Simulation summary

crystal & system & theory & remark & result \\
\hline
SiH(CH₃)₃* dissociation to Si(CH₃)₃* + H* on F/Ru(0001) with 11.8 F atoms/nm² & lateral cell area: 1.02 nm² & harmonic transition-state theory on RPBE//rev-vdW-DF2 & the barrier may be too high, as the path starts above the reactants' lowest state; any barrier to entering the layer is left out; may be too fast, as any rise to the separated fragments isn't counted & log10 of the probability of reaction per impinging gas molecule at 300 °C, provided the layer does not block it -21.7 \\
reaction Ru(Me-amd)2(CO)2* → Ru(Me-amd)(CO)2* + Me-amd* on Al-terminated RuAl(100) precovered with 2.5 CH3 per nm² & 1.61 nm² cell, Me-amd: N,N'-dimethylacetamidinate & harmonic transition-state theory on RPBE//rev-vdW-DF2 & the barrier may be far too high, as the path may not begin at the reactant's lowest pose; any barrier to entering the layer is left out; DFT didn't follow the whole path; may be too fast, as any rise to the separated fragments isn't counted & log10 of the probability of reaction per impinging gas molecule at 300 °C, provided the layer does not block it -13.1 \\
*CH₃CH₂I → *CH₃CHI + *H on C₆H₆*-precovered Mo(110), 1.7 C₆H₆* nm⁻² & lateral cell area: 1.75 nm² & harmonic transition-state theory on optB88-vdW//rev-vdW-DF2 & the same calculation in rev-vdW-DF2 missed its lab check on clean surfaces' barriers; any barrier to entering the layer is left out; only an estimate, as no saddle converged; may be too fast, as any rise to the separated fragments isn't counted; a reactant or product has no intact minimum; further bonds break past the saddle & log10 of the probability of reaction per impinging gas molecule at 300 °C, provided the layer does not block it 0.0 \\
dissociation of adsorbed Co(CO)₄ into adsorbed Co(CO)₃ and CO on the Co/Si-terminated CoSi(100) surface bearing 12.8 H atoms per nm² & lateral cell area: 1.17 nm² & harmonic transition-state theory on optB88-vdW//rev-vdW-DF2 & the same calculation in rev-vdW-DF2 missed its lab check on clean surfaces' barriers; may be too fast, as any rise to the separated fragments isn't counted; further bonds break past the saddle & log10 of the probability of reaction per impinging gas molecule at 300 °C, provided the layer does not block it 0.0 \\
Ir(acac)(CO)₂(ads) → Ir(acac)(CO)(ads) + CO(ads) on Ir(111) at a precoverage of 11.2 Al nm⁻² & 1.61 nm² cell, acac: acetylacetonate & harmonic transition-state theory on rev-vdW-DF2 & this method missed its lab check on clean surfaces' barriers; the surface itself rearranges; the search may have missed a lower arrangement of the layer; a lower path, on which other bonds change too, may exist; DFT didn't follow the whole path; may be too fast, as any rise to the separated fragments isn't counted & log10 of the fraction of gas-phase collisions with the surface that lead to reaction at 300 °C 0.0 \\
reaction Rh(MeCp)(chd)* → Rh(cyclo[C(CH2)CHCHCHCH])(chd)* + H* on Rh(111) precovered with 1.3 (MeCp) per nm² & 1.57 nm² cell, chd: 1,3-cyclohexadiene & harmonic transition-state theory on r²SCAN+rVV10//rev-vdW-DF2 & the same calculation in rev-vdW-DF2 missed its lab check on clean surfaces' barriers; any barrier to entering the layer is left out; the slab's lower magnetic state isn't used; may be too fast, as any rise to the separated fragments isn't counted & log10 of the probability of reaction per impinging gas molecule at 300 °C, provided the layer does not block it 0.0 \\
reaction SiH₂I₂* → SiH₂I* + I* on Si-terminated CoSi₂(111) precovered with 3.4 (EtCp) per nm² & lateral cell area: 1.49 nm² & harmonic transition-state theory on RPBE//rev-vdW-DF2 & the layer has a lower arrangement that the search missed; a lower path may have been missed; no saddle, and the path may rise further & log10 of the probability of reaction per impinging gas molecule at 300 °C, provided the layer does not block it -25.5 \\
reaction AlH3(N(CH3)3)* → AlH3* + N(CH3)3* on Al-terminated γ-TiAl(110) precovered with 19.0 Ti per nm² & lateral cell area: 1.37 nm² & harmonic transition-state theory on rev-vdW-DF2 & this method missed its lab check on clean surfaces' barriers; the surface itself rearranges; the layer rearranges into a lower form than its reference; may be too fast, as any rise to the separated fragments isn't counted & log10 of the fraction of gas-phase collisions with the surface that lead to reaction at 300 °C 0.0 \\
reaction Cu(hfac)(cod)* → Cu(CF3C(O)CC(CF3)O)(cod)* + H* on Al-terminated θ-CuAl2(001) precovered with 1.6 CH3CH(CH2)CH3 per nm² & 1.83 nm² cell, cod: 1,5-cyclooctadiene, hfac: hexafluoroacetylacetonate & harmonic transition-state theory on r²SCAN+rVV10//rev-vdW-DF2 & the same calculation in rev-vdW-DF2 missed its lab check on clean surfaces' barriers; the layer has a lower arrangement that the search missed; the layer rearranges into a lower form than its reference; may be too fast, as any rise to the separated fragments isn't counted & log10 of the probability of reaction per impinging gas molecule at 300 °C, provided the layer does not block it 0.0 \\
reaction Ti(N(CH3)2)3(Cp)* → Ti(CH3NCH2)(N(CH3)2)2(Cp)* + H* on Si-terminated C54-TiSi2(111) precovered with 13.2 H per nm² & lateral cell area: 1.82 nm² & harmonic transition-state theory on optB88-vdW//rev-vdW-DF2 & the same calculation in rev-vdW-DF2 missed its lab check on clean surfaces' barriers; the layer has a lower arrangement that the search missed; the surface itself rearranges; counts from the reactant's rearranged layer; the top may be too high, as its layer is in a higher form than the reactant's; the search may have missed a lower arrangement of the layer; may include a further rebuilding of the surface; no saddle, and the path may rise further; may be too fast, as any rise to the separated fragments isn't counted & log10 of the probability of reaction per impinging gas molecule at 300 °C, provided the layer does not block it -8.1 \\
reaction Mo((CH3)3CN)2(N(CH3)2)2* → Mo((CH3)3CN)2(N(CH3)2)* + N(CH3)2* on Si-terminated tetragonal MoSi2(112) precovered with 3.6 I per nm² & lateral cell area: 1.65 nm² & harmonic transition-state theory on r²SCAN+rVV10//rev-vdW-DF2 & the same calculation in rev-vdW-DF2 missed its lab check on clean surfaces' barriers; any barrier to entering the layer is left out; no saddle was found on the path; may be too fast, as any rise to the separated fragments isn't counted & log10 of the probability of reaction per impinging gas molecule at 300 °C, provided the layer does not block it 0.0 \\
the reaction SiH3Cl* → SiH3* + Cl* on Ni-terminated δ-Ni2Si(100) (axes b < a < c) precovered with 2.9 PF3 per nm² & 1.05 nm² cell & harmonic transition-state theory on optB88-vdW//rev-vdW-DF2 & the same calculation in rev-vdW-DF2 missed its lab check on clean surfaces' barriers; the barrier may be too high, as the path starts above the reactants' lowest state; the layer rearranges into a higher form than its reference, and a lower one may exist & log10 of the probability of reaction per impinging gas molecule at 300 °C, provided the layer does not block it 0.0 \\
reaction AlH(CH3)2* → AlH(CH3)* + CH3* on Al/Ni-terminated NiAl(110) precovered with 2.4 dmap per nm² & 1.64 nm² cell, dmap: 1-dimethylamino-2-propoxide & harmonic transition-state theory on RPBE//rev-vdW-DF2 & the layer has a lower arrangement that the search missed; any barrier to entering the layer is left out & log10 of the probability of reaction per impinging gas molecule at 300 °C, provided the layer does not block it -4.3 \\
the reaction SiH2I2* → SiHI2* + H* on Si-terminated PtSi(011) (axes b < a < c) precovered with 17.7 Pt per nm² & 1.58 nm² cell & harmonic transition-state theory on RPBE//rev-vdW-DF2 & the saddle is mainly another motion than the bond's breaking & log10 of the fraction of gas-phase collisions with the surface that lead to reaction at 300 °C -4.7 \\
the reaction Ni(dmap)2* → Ni(dmap)* + dmap* on Ni/Si-terminated NiSi(111) precovered with 2.6 N(CH3)2 per nm² & 1.54 nm² cell, dmap: 1-dimethylamino-2-propoxide & harmonic transition-state theory on optB88-vdW//rev-vdW-DF2 & the same calculation in rev-vdW-DF2 missed its lab check on clean surfaces' barriers; the layer rearranges into a higher form than its reference, and a lower one may exist; any barrier to entering the layer is left out; may be too fast, as any rise to the separated fragments isn't counted & log10 of the probability of reaction per impinging gas molecule at 300 °C, provided the layer does not block it 0.0 \\
dissociation of adsorbed Nb(CH₃)₃Cl₂ into adsorbed Nb(CH₃)₂Cl₂ and CH₃ on Si-terminated NbSi₂(101̄2) with 9.8 preadsorbed H atoms per nm² & lateral cell area: 1.53 nm² & harmonic transition-state theory on RPBE//rev-vdW-DF2 & the layer rearranges into a higher form than its reference, and a lower one may exist; may be too fast, as any rise to the separated fragments isn't counted & log10 of the probability of reaction per impinging gas molecule at 300 °C, provided the layer does not block it -20.6 \\